First-principles data

Calculations on an O atom (bonded to 3 In and 1 Zn at 1.98 to 2.48 Å) in non-crystalline In–Ga–Zn oxide with [In]:[Ga]:[Zn] = 2:1:1 (defect-free, melt-quenched sample 3) with HSE06 on r²SCAN geometries (remark: such values missed their lab check; a learned potential made the glass; the sign means little, as η is near 1) yield a C_Q (e²qQ/h) of ¹⁷O of 0.97 MHz. Calculations on an O atom (bonded to 4 In at 2.16 to 2.45 Å) in non-crystalline In–Ga–Zn oxide with [In]:[Ga]:[Zn] = 4:1:1 (defect-free, melt-quenched sample 3) with HSE06 on r²SCAN geometries (remark: such values missed their lab check; a learned potential made the glass) yield a C_Q (e²qQ/h) of ¹⁷O of 1.49 MHz.